{"formula": "orthorhombic PdAg6Au5", "sg": "No. 71", "xc": "r²SCAN", "mean interband ε2 from 800 to 2500 nm": 25}
{"formula": "rhombohedral C18H48GeSi3Sn", "sg": "No. 146", "xc": "r2SCAN+rVV10", "mean Bader charge (Sn) [e]": 1.21, "mean Bader charge (Ge) [e]": -0.69, "mean Bader charge (Si) [e]": 2.36, "mean Bader charge (C) [e]": -0.44, "mean Bader charge (H) [e]": 0.01}
{"formula": "Y2PdPt3Ga4", "sg": "P-4m2", "xc": "r²SCAN", "volume [Å³ per atom]": 18.3}
{"formula": "hexagonal SmNiP", "sg": "No. 194", "xc": "r²SCAN", "interband ε2 (3 eV)": 6.4, "interband ε2 (5 eV)": 8.5}
{"formula": "monoclinic Sr2GaSbAs", "sg": "No. 11", "xc": "r2SCAN+rVV10", "electrons per atom (filled shells, Ga 4s)": 1.2, "band centre from the Fermi level (filled shells, Ga 4s) [eV]": -7.21, "electrons per atom (filled shells, Ga 4p)": 2.4, "electrons per atom (filled shells, Sb 5s)": 1.6, "band centre from the Fermi level (filled shells, Sb 5s) [eV]": -9.56, "electrons per atom (filled shells, Sb 5p)": 4.0}
{"formula": "hexagonal YbCuBi", "sg": "No. 186", "xc": "r²SCAN", "nearest neighbours (Cu–Bi) [Å]": 2.75, "nearest neighbours (Yb–Cu) [Å]": 2.98}
{"formula": "monoclinic Ca4Fe3CrO10", "sg": "No. 14", "xc": "r2SCAN+U", "elastic constant (C44) [GPa]": 66.7, "elastic constant (C55) [GPa]": 69.5, "elastic constant (C66) [GPa]": 58.2, "elastic constant (C15) [GPa]": 2.3, "elastic constant (C25) [GPa]": 0.2, "elastic constant (C35) [GPa]": -0.7}
{"formula": "orthorhombic La3MgO", "sg": "No. 44", "xc": "r2SCAN+rVV10", "field gradient Vzz (Mg) [×10²¹ V/m²]": -0.32, "field gradient's asymmetry (Mg)": 0.80, "quadrupole coupling size (Mg) [MHz]": 1.52, "highest NQR line (Mg) [MHz]": 0.416, "field gradient Vzz (O) [×10²¹ V/m²]": 3.44, "field gradient's asymmetry (O)": 0.08}
{"formula": "orthorhombic Ca2Pd2ZnAl", "sg": "No. 72", "xc": "r²SCAN", "width of hyperbolic range [eV]": 0.00, "mean interband ε2 from 800 to 2500 nm": 38}
{"formula": "triclinic PbSi7P10", "sg": "No. 1", "xc": "r²SCAN", "field gradient Vzz (Pb) [×10²¹ V/m²]": 47.5, "field gradient's asymmetry (Pb)": 0.48}
{"formula": "monoclinic V5Se4", "sg": "No. 12", "xc": "r²SCAN", "remark": "metallic, and in good metals electrons carry most of the heat", "bulk over shear modulus": 1.46, "longitudinal sound speed [km/s]": 4.52, "transverse sound speed [km/s]": 2.70, "mean sound speed [km/s]": 2.99, "Debye temperature [K]": 337, "minimum lattice thermal conductivity [W/(m K)]": 0.79}
{"formula": "orthorhombic BaLa2GeN4", "sg": "No. 63", "xc": "r²SCAN", "field gradient Vzz (Ba) [×10²¹ V/m²]": 10.2, "field gradient's asymmetry (Ba)": 0.51, "quadrupole coupling size (Ba) [MHz]": 58.4, "highest NQR line (Ba) [MHz]": 30.5, "field gradient Vzz (La) [×10²¹ V/m²]": -2.88, "field gradient's asymmetry (La)": 0.34}